Calculated properties

## MoSi2-type Au2Al [I4/mmm], As substituting for Al, 1 in 9
vdW-DF3-opt1 results
ΔE_sub: 1.69 eV

## ordered Hg0.25Zn0.75S [P-43m], In(Hg) defect, 1/4 substitution
WC results
remark: doubtful: it includes the strain energy of another functional's geometry
ΔE_sub: 0.21 eV

## MnFe5Co6 [C2/m], Ni(Co) defect (next to 6 Fe and 2 Mn), 1/12 substitution
PBEsol results
ΔE_sub: 0.33 eV

## NbB2 [P-3m1], Pb(Nb) defect, 1/18 substitution
PBEsol results
ΔE_sub: 8.32 eV

## BaFeNiP2 [Imm2], Cs(Ba) defect, 1/6 substitution
PET-OMat-S (machine-learned potential) results
ΔE_sub: 1.71 eV

## Mn5Si3-type Ti5Si3, Co(Si) defect, 1/12 substitution
LDA results
remark: doubtful: it includes the strain energy of another functional's geometry
ΔE_sub: 2.06 eV

## Nb5Se4 [I4/m], Au substituting for Nb (12-fold site), 1 in 15
LDA results
remark: doubtful: it includes the strain energy of another functional's geometry
ΔE_sub: 0.79 eV

## Mg2CdSe2Te [Cm], Tl(Cd) defect, 1/6 substitution
LDA results
remark: doubtful: it includes the strain energy of another functional's geometry
ΔE_sub: 1.08 eV

## V2CdBr6, Ti substituting for V in a sheet, 1 in 10
vdW-DF-cx results
remark: doubtful: it includes the strain energy of another functional's geometry
ΔE_sub: -0.54 eV

## HfWCr4 [F-43m], Mn substituting for Cr, 1 in 16
rMS-RPBEl results
remark: doubtful: it includes the strain energy of another functional's geometry
ΔE_sub: -0.08 eV

## Pb8Sn2Se5Te5 [P1], Sb(Te) defect (site 2 of 5), 1/10 substitution
PET-MAD-S 1.6 (machine-learned potential) results
ΔE_sub: 0.94 eV

## Hf2Zn3Ga [Fmmm], Mg(Zn) defect (site 2 of 2), 1/18 substitution
PET-OMAD-S (machine-learned potential) results
ΔE_sub: 0.91 eV

## Mg2Ir5AlB2 [P4/mbm], Fe(Ir) defect (4-fold site), 1/20 substitution
SevenNet-l3i5 (machine-learned potential) results
ΔE_sub: 0.48 eV

## hexagonal MgB2, Zr(Mg) defect, 1/24 substitution
r²SCAN results
ΔE_sub: -2.34 eV

## Cu3Sn [P63/mmc], Ir(Cu) defect, 1/18 substitution
LDA results
remark: doubtful: it includes the strain energy of another functional's geometry
ΔE_sub: 0.12 eV

## ordered In0.75Ga0.25P [R3m], Si(P) defect (site 4 of 8), 1/24 substitution
PBEsol results
ΔE_sub: 1.69 eV

## gamma-MoC [P-6m2], Ta(Mo) defect, 1/18 substitution
AM05 results
remark: doubtful: it includes the strain energy of another functional's geometry
ΔE_sub: -0.07 eV

## Mg3Cd3SSe5 [Cm], Li(Mg) defect (site 2 of 3), 1/9 substitution
r²SCAN results
ΔE_sub: 1.82 eV

## La2IrAu3Ga4 [C222], Ag(Au) defect (5-fold site), 1/9 substitution
PET-OMAD-S (machine-learned potential) results
ΔE_sub: 0.83 eV

## NbPtSi [Pnma], Zn(Pt) defect, 1/8 substitution
r²SCAN results
ΔE_sub: 1.43 eV

## CaPtGa5 [P4/mmm], Al(Ga) defect (12-fold site), 1/20 substitution
r2SCAN+SOC results
ΔE_sub: 0.07 eV

## Pb5Cd2Se2Te5 [Cm], Sb(Te) defect (site 2 of 5), 1/15 substitution
WC results
remark: doubtful: it includes the strain energy of another functional's geometry
ΔE_sub: 1.19 eV

## Hf3Ta2S5Se5 [P3m1], I(S) defect (site 1 of 5), 1/15 substitution
r²SCAN results
remark: doubtful: it includes the strain energy of another functional's geometry
ΔE_sub: 0.53 eV

## CoPt3Ni2Si6 [P4mm], Li substituting for Ni (site 1 of 2), 1 in 8
HSE06 results
ΔE_sub: 1.75 eV

## SrCu2Si2 [I4/mmm], Li substituting for Cu, 1 in 10
r2SCAN+D3(BJ)-ATM+SOC results
ΔE_sub: 0.03 eV

## chalcopyrite CuAlS2 [I-42d], Sb(Cu) defect, 1/10 substitution
LDA results
remark: doubtful: it includes the strain energy of another functional's geometry
ΔE_sub: 3.41 eV

## Sr2ScIr4Ge3 [P-4m2], In(Ge) defect (4-fold site), 1/12 substitution
HSE06 results
ΔE_sub: -0.47 eV

## Au2Zn3 [P-3m1], Pd(Au) defect, 1/18 substitution
LDA results
remark: doubtful: it includes the strain energy of another functional's geometry
ΔE_sub: -0.72 eV

## niggliite (PtSn), Zr(Sn) defect, 1/16 substitution
r²SCAN results
ΔE_sub: -0.97 eV

## ScAu5 [P-62m], Ga substituting for Au (next to 10 Au and 2 Sc), 1 in 30
HSE06 results
remark: doubtful: it includes the strain energy of another functional's geometry
ΔE_sub: -0.40 eV

## Mg2Rh [P-62m], Ag(Mg) defect (12-fold site), 1/18 substitution
PET-OMat-S (machine-learned potential) results
ΔE_sub: 0.55 eV

## Ba2AgB2O6 [C2/m], Ge(B) defect, 1/6 substitution
r2SCAN+SOC results
remark: doubtful: it includes the strain energy of another functional's geometry
ΔE_sub: 2.35 eV